First-principles data

According to GGA-PBEsol, NaTaF6 in P42/mcm has a directional harmonic mean hole mass ⟨1/mh*⟩⁻¹ of 4.847 m_e. According to r2SCAN+D3(BJ)-ATM, monoclinic AlScLu2O6 in C2/m (uniaxial [010] strain of -1.5%) has a directional harmonic mean hole mass ⟨1/mh*⟩⁻¹ of 1.236 m_e. At the DFT-LDA level, monoclinic Cs2MgSiTeSe3 in Cm shows a directional harmonic mean hole mass ⟨1/mh*⟩⁻¹ of 0.537 m_e. According to GGA-PBEsol, monoclinic KH2PO3S in Cm ((001) plane strained biaxially by +3%) (remark: doubtful) has a directional harmonic mean hole mass ⟨1/mh*⟩⁻¹ of 7.180 m_e. According to vdW-DF, monoclinic CdAuKS2 in P2/c has a directional harmonic mean hole mass ⟨1/mh*⟩⁻¹ of 0.967 m_e. At the GGA-PBEsol level, trirutile-type lithium hexafluorotitanate (+2.4% biaxial strain parallel to (100), zero out-of-plane strain) shows a directional harmonic mean hole mass ⟨1/mh*⟩⁻¹ of 3.941 m_e, a total energy per atom referenced to zero strain of 2.773 meV atom⁻¹ and an average in-plane stress (tensile positive) of 2.575 GPa. At the r2SCAN+D3(BJ) level, triclinic C18H16N4O2 in P-1 (at 4 GPa) (remark: doubtful) shows a directional harmonic mean hole mass ⟨1/mh*⟩⁻¹ of 3.071 m_e. At the r2SCAN meta-GGA level, an ultrathin sheet of Sb2SeS2 (ε_biax = -1.5% in plane) shows a directional harmonic mean hole mass ⟨1/mh*⟩⁻¹ of 0.737 m_e, a total energy per atom referenced to zero strain of 2.315 meV atom⁻¹ and an avg. in-plane σ2D (tension > 0) of -0.538 N/m. At the SCAN+rVV10 level, cubic SnC2N4 in Pn-3m (remark: doubtful) shows a directional harmonic mean hole mass ⟨1/mh*⟩⁻¹ of 1.923 m_e. At the GGA-PBEsol level, orthorhombic Li3TaO4 (lithium orthotantalate) in Pmn2_1 (remark: doubtful) shows a directional harmonic mean hole mass ⟨1/mh*⟩⁻¹ of 3.126 m_e. At the r2SCAN meta-GGA level, monoclinic Ca6LiNa2N3Te3 in C2/m shows a directional harmonic mean hole mass ⟨1/mh*⟩⁻¹ of 0.449 m_e. At the rVV10 level, monoclinic C6H4BrNO3 in P2_1/c (at 1 GPa) shows a directional harmonic mean hole mass ⟨1/mh*⟩⁻¹ of 1.262 m_e. At the optB88-vdW level, monoclinic PtSn2S6 in C2/m (at 6 GPa) shows a directional harmonic mean hole mass ⟨1/mh*⟩⁻¹ of 0.499 m_e. According to PBEsol+D3(BJ), orthorhombic Sr3BaO3 in Imm2 has a directional harmonic mean hole mass ⟨1/mh*⟩⁻¹ of 0.544 m_e. At the HSE06 hybrid DFT level, tetragonal CdSr2O3 in I4/mmm (remark: doubtful) shows a directional harmonic mean hole mass ⟨1/mh*⟩⁻¹ of 1.331 m_e. At the TASK level, orthorhombic TiRbPO5 in Pna2_1 (at 10 GPa) (remark: doubtful) shows a directional harmonic mean hole mass ⟨1/mh*⟩⁻¹ of 1.740 m_e.